Computed values

* heavily doped Ge (Fd-3m) with Te substituting for 0.781% of the host atoms (3.4×10²⁰ cm⁻³), neutral dopants on a regular lattice, r2SCAN cell of the dopant-free crystal, SOC off, L valley used for the CBM: HSE06 on r2SCAN geometries (remark: not checked against measurements; dopant states pin the Fermi level, so the carrier count is an estimate) height of the Fermi level above the conduction band bottom for rigid-band doping of the pure crystal to the same free-electron density 0.381 eV, rigid-band density of states at the Fermi level of the undoped host at the same electron concentration 4.1e+21 per eV per cm³
* Br-doped 2H-WS2 (P63/mmc, 6.25% of S sites substituted, 2.3×10²¹ cm⁻³), periodically doped bulk layered solid, neutral dopants, cell held at the pristine r2SCAN+rVV10 size and shape, no spin-orbit interaction: r2SCAN on r2SCAN+rVV10 geometries (remark: not checked against measurements; the sampled k-points may miss some valleys) E_F − E_C (undoped host with the same number of electrons in jellium) 0.271 eV
* Al-substituted ZnO (P63mc, Zn-site dopant fraction 6.25%, dopant concentration 2.6×10²¹ cm⁻³), periodic dopants in charge state q = 0, undoped lattice parameters from r2SCAN, w/o SOC: TASK on r2SCAN geometries (remark: not checked against measurements) E_F − E_C (undoped host with the same number of electrons in jellium) 1.741 eV
* H-substituted beta-Ga2O3 (C2/m, O-site fraction 1.11%, dopant concentration 6.3×10²⁰ cm⁻³), periodic neutral impurity centers of C_s symmetry, first shell of 3 Ga with 1 in tetrahedral coordination, pristine r2SCAN lattice vectors, non-SOC calculation: LAK on r2SCAN geometries (remark: not checked against measurements; another form is close in energy, and other methods may prefer it) height of the Fermi level above the conduction band bottom for rigid-band doping of the pure crystal to the same free-electron density 0.820 eV, rigid-band density of states at the Fermi level of the undoped host at the same electron concentration 1.4e+21 per eV per cm³
* GaN (P63mc) with Si on 2.78% of the Ga sites (1.2×10²¹ cm⁻³), periodic array of neutral dopants, at the undoped r2SCAN lattice, no spin-orbit coupling: LAK on r2SCAN geometries (remark: not checked against measurements) E_F − E_C (undoped host with the same number of electrons in jellium) 1.304 eV
* β-Ga2O3 (C2/m) with Zr on 8.33% of the Ga sites (3.2×10²¹ cm⁻³), periodic array of neutral dopants, site beside 6 O, at the undoped r2SCAN lattice, no spin-orbit coupling: HSE06 on r2SCAN geometries (remark: not checked against measurements) height of the Fermi level above the conduction band bottom for rigid-band doping of the pure crystal to the same free-electron density 1.933 eV, rigid-band density of states at the Fermi level of the undoped host at the same electron concentration 3.4e+21 per eV per cm³
* zinc-blende SiC (3C, F-43m) with 6.25% As substitution on the C sublattice (3.0×10²¹ dopants/cm³), periodic dopants in charge state q = 0, undoped lattice parameters from r2SCAN, w/o SOC: TASK on r2SCAN geometries (remark: not checked against measurements) height of the Fermi level above the conduction band bottom for rigid-band doping of the pure crystal to the same free-electron density 1.031 eV, rigid-band density of states at the Fermi level of the undoped host at the same electron concentration 5.2e+21 per eV per cm³
* SnO2 (P42/mnm) at a substitutional H doping level of 8.6×10²⁰/cm³ (1.56% of O positions), periodic dopants in charge state q = 0, undoped lattice parameters from r2SCAN, w/o SOC: DFT (r2SCAN) (remark: not checked against measurements) E_F − E_C (undoped host with the same number of electrons in jellium) 1.117 eV